Calculated properties

Within r2SCAN meta-GGA, NaGa(SO₄)₂ (space group C2/m, #12) is found to have a static k value of 7.